transition-state theory on ωB97M-V//r²SCAN+rVV10 run on a-SiO2 with an OH site density of 4.1 sites/nm², reaction O-H* + TaCl5 → O-TaCl4* + HCl, 10 Pa gas pressure, 1.45 nm² cell (remark: r2SCAN+rVV10 missed its lab check on sticking probabilities; a lower path may exist; one patch of a glass that a learned potential made; the saddle may be that of another motion; the slab has a lower form) finished: Arrhenius activation energy of the reaction from the adsorbed state (250 °C) = 0.70 eV, log10 of the rate constant of the reaction from the adsorbed state in s⁻¹ (250 °C) = 8.3, log10 of the reverse rate constant in s⁻¹ (250 °C) = 6.8, log10 of the reaction probability per collision (250 °C) = 0.0
r²SCAN+rVV10 run on HF adsorbed on bare GaP(110), coverage 0.80 per nm², intact finished: net Bader charge on the adsorbate = -0.09 e, vacuum level shift on adsorption = 0.02 eV
r²SCAN run on LiTaO3 (lithium metatantalate) in R3c, LiNbO3-type phase, compressed in the [10-10] direction under uniaxial stress conditions (remark: past the first instability in r2SCAN) finished: lowest phonon frequency (over a small supercell's wavevectors without the translations, negative if imaginary, at 18% compressive strain) = 0.47 THz, lowest phonon frequency (over a small supercell's wavevectors without the translations, negative if imaginary, at 20% compressive strain) = -1.59 THz
r²SCAN run on non-crystalline In–Ga–Zn oxide with [In]:[Ga]:[Zn] = 3:1:1, Zn atom (bonded to 5 O; 3.75 Å from the defect) at an O vacancy holding one H (charge +1; as H on metal; the missing O was bonded to 2 In and 1 Zn; nearest metals In at 1.9 Å, In at 2.2 Å, Zn at 3.0 Å, Ga at 3.2 Å and In at 3.7 Å) (remark: such values missed their lab check; a learned potential made the glass; includes a lasting rearrangement of the glass) finished: quadrupole coupling C_Q of ⁶⁷Zn = -26.9 MHz, field-gradient asymmetry η = 0.50
r²SCAN on r²SCAN+rVV10 geometries run on bare (110) face of NiAl, surface Al atom (bonded to 6 Ni and 4 Al; level with the surface's top heavy atom; one of 8 alike) finished: Bader charge of Al (ground state) = 1.45 e, Bader charge of Al (with the core hole, counting its charge) = -0.10 e
r²SCAN-D4/SMD//B3LYP-D4 with 12 explicit outer waters run on aqueous half-reaction [MoO2F2(H2O)2] + H⁺ + e⁻ ⇌ [MoOF2(OH)(H2O)2] (remark: the method's mean absolute error on like measurements is 0.30 V) finished: standard reduction potential vs SHE = -0.04 V
harmonic transition-state theory on optB88-vdW//rev-vdW-DF2 run on CHCCHC(ads) → 2 CHC(ads) on Ru(0001) with 3.9 preadsorbed O atoms per nm², slab cell with a surface area of 1.02 nm² (remark: the same calculation in rev-vdW-DF2 missed its lab check on clean surfaces' barriers; the layer rearranges into a higher form than its reference, and a lower one may exist) finished: log10 of the forward rate constant in s⁻¹ (200 °C) = -2.6, log10 of the forward rate constant in s⁻¹ (300 °C) = 0.3, log10 of the forward rate constant in s⁻¹ (400 °C) = 2.3, log10 of the backward rate constant in s⁻¹ (300 °C, per site at unit coverages) = 3.8
r²SCAN+rVV10 run on clean Mo(110), (benzene)(1,3-cyclohexadiene)ruthenium adsorbed, in-plane cell area 1.12 nm² (remark: crowded by its periodic images; the adsorbed molecule has a nearly broken bond) finished: shortest distance from the molecule's Ru to the surface's Mo = 2.45 Å, shortest distance from the molecule's C to the surface's Mo = 2.17 Å, elongation of the molecule's most stretched Ru-C bond on adsorption = 68 %, net Bader charge of the adsorbed molecule = -1.86 e